Within BEEF-vdW, TiSr2O3F2 in P4/nmm, No. 129 is found to have a hole mass (harmonic mean over directions) of 1.534 m_e.
C7NH3Se in P1, No. 1 was studied in r2SCAN+rVV10 (remark: doubtful), where its hole mass (harmonic mean over directions) equals 0.508 m_e.
Within LDA, a free-standing 2D crystal of Sn3Se2S4 in P-1, No. 2 (1 layer) is found to have a hole mass (harmonic mean over directions) of 0.433 m_e.
Within r2SCAN+D3(BJ), Ca2Ag2Te2ICl in C2/m is found to have a hole mass (harmonic mean over directions) of 0.571 m_e.
Within HSE06, Ca2LaInSeS3 in Pm is found to have a hole mass (harmonic mean over directions) of 0.474 m_e and an energy of mixing from Ca2LaInSe4 and Ca2LaInS4 in the P2/m structure of 1.100 meV/atom.
Within GAM, Mg6SSe5 in C2/m, No. 12 (remark: doubtful) is found to have a hole mass (harmonic mean over directions) of 0.387 m_e.
Within LDA, ZrHf4S4Se6 in Cm, No. 8 is found to have a hole mass (harmonic mean over directions) of 0.252 m_e.
NbK3O2Se2 in Fmm2, No. 42 was studied in rMS-RPBEl, where its hole mass (harmonic mean over directions) equals 2.364 m_e.
ZnCd3S3Se in Cm, No. 8 was studied in HLE16, where its hole mass (harmonic mean over directions) equals 0.676 m_e.
BeRbCl3 in Cmc21, No. 36 was studied in r²SCAN, where its hole mass (harmonic mean over directions) equals 1.983 m_e.
Within r²SCAN, Hg2Zn2MgSe2Te3 in P1, No. 1 is found to have a hole mass (harmonic mean over directions) of 0.204 m_e.
Within r2SCAN+SOC, Al4InAs4Sb in R3m, No. 160 is found to have a hole mass (harmonic mean over directions) of 0.244 m_e.
SnGeAs4Te8 in C2/m was studied in BEEF-vdW (remark: doubtful), where its hole mass (harmonic mean over directions) equals 0.173 m_e.
BiInCs2I6 in R3, No. 146 was studied in PBEsol, where its hole mass (harmonic mean over directions) equals 0.056 m_e.
Within r²SCAN, Zn2Ge3O8 in C2/m, No. 12 (remark: doubtful) is found to have a hole mass (harmonic mean over directions) of 1.598 m_e.
Ga2ScF9 in P-3m1, No. 164 was studied in HSE06 (remark: doubtful), where its hole mass (harmonic mean over directions) equals 2.799 m_e.